Calculated properties

compound  space group  case  theory  remark  result
rhombohedral Al6 C3 N2  No. 166  nitrogen-site selenium, site fraction 1/8  GGA-PBEsol  doubtful  net spin moment of the cell 0.125 μB; largest spin moment on one atom 0.004 μB
tetragonal Pd5 Sn1 Te2  No. 139  ultrathin sheet, 1L  rev-vdW-DF2  doubtful  work function 4.49 eV
cubic hafnium dodecaboride(0 0 1) surface  No. 225  11.0 Å thick film  PET-OMAD-S (machine-learned potential)  -  surface energy 3.50 J/m2
monoclinic Al2 Ga5 P4 Sb3  No. 8  neutral antisite gallium on the phosphorus sublattice (site 1 of 4), calculated in a cell of 42 atoms  DFT-LDA  doubtful  net spin moment of the cell 0.108 μB; largest spin moment on one atom 0.027 μB